{"compound": "LaLu2AlO6 (110)", "space_group": "Pmn21, No. 31", "system": "9.3 Å thick film", "method": "hybrid DFT (HSE06)", "theoretical band gap [eV]": 3.64}
{"compound": "Lu6IrO12", "space_group": "R-3, No. 148", "method": "DFT (r2SCAN)", "theoretical band gap [eV]": 0.77}
{"compound": "ordered Mg0.5Cd0.5S0.5Se0.5 (100)", "space_group": "Pmn21, No. 31", "system": "6.2 Å thick film", "method": "hybrid DFT (HSE06)", "theoretical band gap [eV]": 3.23}
{"compound": "Bi4S5Se", "space_group": "C2/m", "system": "(010) surface, 6.1 Å film", "method": "HSE12s", "theoretical band gap [eV]": 1.18}
{"compound": "VMn3Te8", "space_group": "R-3m, No. 166", "system": "2D slab, 1 ML", "method": "hybrid DFT (HSE06)", "theoretical band gap [eV]": 0.00}
{"compound": "ZrAg2In", "space_group": "Fm-3m", "system": "(110) surface, 9.5 Å film", "method": "hybrid DFT (HSE06)", "theoretical band gap [eV]": 0.00}
{"compound": "HfTiN (11-20)", "space_group": "P3m1, No. 156", "system": "9.3 Å thick film", "method": "hybrid DFT (HSE06)", "theoretical band gap [eV]": 0.00}
{"compound": "V3Cr4 (11-20)", "space_group": "R3m, No. 160", "system": "10.1 Å thick film", "method": "hybrid DFT (HSE06)", "theoretical band gap [eV]": 0.00}
{"compound": "Hf4AlGeB2", "space_group": "Amm2, No. 38", "method": "DFT (PBEsol)", "theoretical band gap [eV]": 0.00}
{"compound": "MnCo4Ni4", "system": "(100) slab, film thickness ~11 Å, plane indexed on the ordered lattice", "method": "DFT (PBEsol)", "theoretical band gap [eV]": 0.00}
{"compound": "LiCdInSe3 (010)", "space_group": "Cm, No. 8", "system": "6.3 Å thick film", "method": "hybrid DFT (HSE06)", "theoretical band gap [eV]": 2.54}
{"compound": "LaGa6 (101)", "space_group": "P4/nbm, No. 125", "system": "7.1 Å thick film", "method": "hybrid DFT (HSE06)", "theoretical band gap [eV]": 0.00}
{"compound": "iridium monoboride", "system": "(100) slab, t ≈ 8 Å, outermost Ir atoms replaced with Pt", "method": "hybrid DFT (HSE06)", "theoretical band gap [eV]": 0.00}
{"compound": "FePt4 (100)", "space_group": "I4/m, No. 87", "system": "9.2 Å thick film", "method": "DFT (PBEsol)", "theoretical band gap [eV]": 0.00}
{"compound": "ordered Hf0.5Ti0.5N (11-20)", "space_group": "P63/mmc, No. 194", "system": "4.6 Å thick film", "method": "hybrid DFT (HSE06)", "theoretical band gap [eV]": 0.00}
{"compound": "Ca3PdAl3Ge2", "space_group": "P-62m", "method": "hybrid DFT (HSE06)", "theoretical band gap [eV]": 0.00}